Calculated properties

## MoF6 adsorbed on the Cl-precovered (6.5 nm⁻²), Si-terminated (112) surface of tetragonal MoSi2, 1.24 nm² cell
rev-vdW-DF2 results
remark: the surface itself rearranges; the layer rearranges into a higher form than its reference, and a lower one may exist; may include a further rebuilding of the surface
nearest-neighbour F_ads–Si_surf distance: 1.71 Å
longest Mo-F bond length in the adsorbate: 2.23 Å

## Si-terminated PtSi(011) (axes b < a < c) precovered with 5.7 F per nm² with one more adsorbed F atom, 1.58 nm² cell
rev-vdW-DF2 results
remark: the surface itself rearranges; the layer rearranges into a lower form than its reference
nearest-neighbour F_ads–Si_surf distance: 1.59 Å